{"compound": "adsorbed Mo monomer on compressively strained Rh(111) (1.5%, biaxial)", "method": "transition-state theory on RPBE with PBEsol's prefactor", "remark": "not checked against measurements", "rate per path of hopping in the easiest direction (25 °C) [s⁻¹]": 780000, "rate per path of hopping in the easiest direction (100 °C) [s⁻¹]": 1.7e+07, "rate per path of hopping in the easiest direction (250 °C) [s⁻¹]": 5.6e+08, "rate per path of hopping in the easiest direction (400 °C) [s⁻¹]": 3.9e+09}
{"compound": "the gas-phase dissociative electron attachment e⁻ + OsF2 → OsF + F⁻", "method": "r²SCAN-D4//ωB97X-D3(BJ)", "remark": "not checked against measurements; includes a large, rough spin-orbit shift", "thermochemical threshold energy at 0 K [eV]": 1.97}
{"compound": "ligand-dissociation step Mo(cyclo[C(CHCH3)CHCHCHCHCH])* ⟶ Mo* + cyclo[C(CHCH3)CHCHCHCHCH]* at the Mo(110) surface", "method": "r²SCAN+rVV10//rev-vdW-DF2", "remark": "this method puts whole depositions too far uphill", "reaction energy (each species adsorbed separately) [eV]": -0.16}
{"compound": "Al2O3 (amorphous, OH-terminated, rearranged) with Cl substituted for OH at an areal density of 5.4 nm⁻²", "system": "reaction OH(surface) + 1/2 Cl2(g) → Cl(surface) + 1/2 O2(g) + 1/2 H2(g), 1.11 nm² cell", "method": "r²SCAN+rVV10", "remark": "not checked against measurements; a rebuilt layer, which a real surface needn't reach; one patch of a glass that a learned potential made", "mean reaction energy (from zero up to this coverage) [eV]": 1.57}
{"compound": "(101) surface of α-cristobalite SiO2 with a single-silanol density of 4.9 nm⁻²", "system": "C atom (in a molecule with no bond to the surface; bonded to 3 H and C; one of 2 alike) of intact adsorbed iPrOH, coverage 0.61 per nm²", "method": "PBEsol ΔSCF on r²SCAN+rVV10 geometries", "remark": "its lab check passed, but had no case like this", "core-level C 1s binding energy (from the vacuum level of the adsorbate-free surface, calibrated to one measured line) [eV]": 290.70}
{"compound": "amorphous indium gallium oxide (In:Ga = 1:1 in atomic ratio) with interstitial oxygen", "system": "at a site where it rests at charge 0 as a peroxide ion, with O bonded to Ga at 1.93 Å, Ga at 1.94 Å, and O bonded to Ga at 1.98 Å, In at 2.15 Å, Fermi level at the conduction band minimum, against ½O2", "method": "DD-PBE0", "remark": "a learned potential made the glass; not checked against measurements, and a related check on crystals missed; one site in one model; includes a lasting rearrangement of the glass", "formation energy (charge -2) [eV]": -2.22}
{"compound": "β-Si3N4(0001) with surface densities of 6.0 nm⁻² for NH2 and 6.0 nm⁻² for NH", "system": "band of the antisymmetric C-H stretch of CH3 bonded to N (the lower in wavenumber of 2 such; one mode per cell) at the reacting site after the step N-H* + SiMe2(NMe2)2 → N-SiMe(NMe2)2* + CH4, 1.5 nm² cell", "method": "r²SCAN+rVV10", "remark": "the product may have lower forms", "mean length of the stretching bonds [Å]": 1.099, "Cartesian force constant between the bond's two atoms (along the bond) [eV/Å²]": 27.7}
{"compound": "an isolated pair of neutral He and Au atoms", "system": "lowest electronic state found, relative to the separate atoms", "method": "scalar-relativistic LDA", "remark": "not checked against measurements", "interaction energy (1.4 Å apart) [eV]": 2.565, "interaction energy (1.5 Å apart) [eV]": 1.608, "interaction energy (1.6 Å apart) [eV]": 1.030, "interaction energy (1.8 Å apart) [eV]": 0.449, "interaction energy (2 Å apart) [eV]": 0.200, "interaction energy (2.2 Å apart) [eV]": 0.079}
{"compound": "A-type lanthanum(III) oxide", "system": "interstitial Na atom, in the lowest form on its migration path", "method": "DFT-HSE06", "remark": "not checked against measurements", "relaxation volume (charge +1, Fermi level at the valence band top) [Å³]": 6.8, "relaxation volume (charge +1, Fermi level at the conduction band bottom) [Å³]": 7.6}
{"compound": "[1-210]-tilt (10-12) symmetric grain boundary in hexagonal close-packed ruthenium", "method": "DFT-r2SCAN", "remark": "not checked against measurements", "work of separation [J/m²]": 5.69}
{"compound": "phosphosilicate glass (PSG) with P:Si = 1:8 (Si32P4O74 model)", "system": "one Xe atom, at one cell's lowest site, centred 3.23 Å from the nearest atom of the undisturbed glass, closest contact Xe to O 3.30 Å, at rest", "method": "r²SCAN+rVV10", "remark": "the glass is a bond-switching model", "Bader charge of Xe [e]": 0.04, "largest displacement of an atom of the glass [Å]": 0.12, "strain energy of the glass [eV]": 0.04}
{"compound": "the reaction cyclo[CH2CHCHCHCH2CHCHCH]* → cyclo[CH2CHCHCHCHCHCHCH]* + H* on Al-terminated θ-CuAl2(001)", "method": "harmonic transition-state theory on r²SCAN+rVV10//rev-vdW-DF2", "remark": "the same calculation in rev-vdW-DF2 missed its lab check on barriers", "log10 of the forward rate constant in s⁻¹ (200 °C)": 2.4, "log10 of the forward rate constant in s⁻¹ (300 °C)": 4.4, "log10 of the forward rate constant in s⁻¹ (400 °C)": 5.8, "log10 of the backward rate constant in s⁻¹ (300 °C, per site at unit coverages)": 7.5}
{"compound": "hafnium mononitride", "space_group": "Fm-3m", "system": "vacancy-assisted Pt migration, on N's site, paired with a vacancy of N", "method": "RPBE on r²SCAN geometries", "remark": "the same calculation in r2SCAN missed its lab check", "activation energy of diffusion at a fixed vacancy concentration [eV]": 3.05}
{"compound": "WSi2", "space_group": "I4/mmm", "system": "free-standing 0.48 nm diameter [110] nanowire, 6 atoms per repeat, as W2Si4", "method": "DFT-r2SCAN", "remark": "partly reconstructed from the ideal cut; magnetic here, unlike the bulk, perhaps spuriously; another spin state competes", "largest atomic magnetic moment [μB]": 0.07, "lowest atomic magnetic moment (negative if opposed to the largest) [μB]": -0.02, "net sum of the atomic magnetic moments (per 6-atom cell) [μB]": 0.06}
{"compound": "Si(100)-(2×1), with one H on each dimer atom", "system": "ordered monolayer of the alkene C13H27N (Si-H* + R-CH=CH2 → Si-CH2CH2R*, R = 11-aminoundecyl), 3.38 molecules per nm², 2 per cell", "method": "rev-vdW-DF2", "remark": "this kind of calculation missed its lab check; such changes were mostly too negative", "change in work function on coating (the step in the vacuum level, with no band bending) [eV]": -1.39}
{"compound": "5-atom Rh cluster on the bare α-MoO3(010) surface", "system": "unreacted with the surface", "method": "DFT-PBEsol", "remark": "the same calculation in r2SCAN+rVV10 missed its lab check; an atom lies within the surface", "energy of the heaped or upright form less the flat-lying form [eV]": -0.36}
{"compound": "solid Ga2O3", "space_group": "C2/m", "system": "etch reaction 1/2 Ga2O3(s) + 3 CH3COOH(g) → Ga(CH3COO)3(g) + 1.5 H2O(g)", "method": "HSE06-D3(BJ)//r²SCAN+rVV10", "remark": "only r2SCAN+rVV10 has a lab check's verdict", "overall reaction energy per atom removed [eV]": 0.47}
{"compound": "gaseous SOF", "system": "name: fluorooxosulfur", "method": "PBE0-D3(BJ)//ωB97X-D3(BJ)", "remark": "not checked against measurements", "vertical ionization energy [eV]": 10.22, "adiabatic ionization energy [eV]": 9.97, "vertical electron affinity [eV]": 0.90, "anion vertical detachment energy [eV]": 1.51}
{"compound": "one magnesium atom incorporated on the silicon sublattice of NiSi at 0.3 Å below the Ni/Si-terminated (111) face", "system": "axes b < a < c", "method": "rev-vdW-DF2", "height of Mg above the clean surface's top atoms [Å]": 0.02, "displacement of Mg from the lattice site [Å]": 0.63, "distance from Mg to the nearest Ni [Å]": 2.48, "distance from Mg to the nearest Si [Å]": 2.80, "Bader charge of Mg [e]": 1.41, "largest displacement of a host atom [Å]": 0.27}
{"compound": "cleavage of cyclo[CH(SiI)CHCHCHCH]* to give C5H5* and SiI* over Si-terminated IrSi(011) (unit cell with b < a < c)", "method": "optB88-vdW//rev-vdW-DF2", "remark": "not checked against measurements; an adsorbate has partly split", "reaction energy (each species adsorbed separately) [eV]": 0.28}
{"compound": "baddeleyite-type hafnium dioxide", "system": "La atom occupying a Hf lattice site, charge +2, spin 3/2, about C1 symmetry, nucleus: O with 2 Hf at 2.05 to 2.22 Å, 1 O at 2.31 Å and 1 La at 2.35 Å, 5.96 Å from the atom with the most spin, mean of 2 alike", "method": "r²SCAN on HSE06 geometries", "remark": "a lower, rearranged state exists", "quadrupole coupling eQVzz/h of ¹⁷O [MHz]": -7.73, "net spin on the atom (in its Voronoi cell) [electrons]": 0.468}
{"compound": "amorphous InGaZnO4 (cooled at 3 K/ps)", "system": "Ga atom (bonded to 4 O; to 5 O without the defect; 3.13 Å from the defect) at an O vacancy (charge +2; the missing O was bonded to 1 In, 1 Ga and 2 Zn; nearest metals Zn at 1.8 Å, Zn at 1.8 Å, Ga at 2.7 Å, In at 3.0 Å and Zn at 3.0 Å)", "method": "LAK on r²SCAN geometries", "remark": "such values missed their lab check; a learned potential made the glass; includes a lasting rearrangement of the glass", "quadrupole coupling C_Q of ⁷¹Ga [MHz]": 20.3}
{"compound": "HfF4 (100)", "system": "reaction Hf(hfac)3* + F* → Hf vacancy + HfF(hfac)3(g) at a top Hf atom (originally bonded to 6 F), 1.52 nm² cell", "method": "ωB97M-V//r²SCAN+rVV10", "remark": "not checked against measurements; a state may be metastable; crowded by its periodic images", "desorption energy of the etch product [eV]": 3.63}
{"compound": "gaseous Hf(EtCp)(NMe2)3", "system": "name: tris(dimethylamido)(ethylcyclopentadienyl)hafnium", "method": "ωB97M-V//ωB97X-D3(BJ)", "N 2p share of the orbital emptied by vertical ionization [%]": 69, "H 1s share of the orbital emptied by vertical ionization [%]": 16, "C 2p share of the orbital emptied by vertical ionization [%]": 10, "root-mean-square radius of the orbital emptied by vertical ionization [Å]": 2.1}